crystal	space group	system	functional	result
quaternary Heusler SnNiCoMn	-	(001) plane strained biaxially by +1%, remaining dimensions unchanged	r2SCAN	nearest-neighbor distance averaged over all atoms 2.632 Å; shortest Mn–neighbor distance in the first coordination shell 2.632 Å; longest Mn–neighbour distance in the first coordination sphere 2.632 Å
ordered HgS₀.₇₅Te₀.₂₅	R3m	-	r2SCAN+SOC	E_f -0.22 eV atom⁻¹
Al₄MgAgLa	P4/mmm	-	HSE06	computed E_g 0.00 eV
Ag₂ZrY	Amm2	-	PET-MAD-S 1.6 (machine-learned potential)	shear modulus (VRH average) 19.92 GPa; VRH Young's modulus 55.22 GPa; Hill-averaged Poisson ratio 0.386; v_L (polycrystal) 3.803 km/s; isotropic aggregate V_S 1.637 km/s; Debye temperature from elastic wave velocities 196.2 K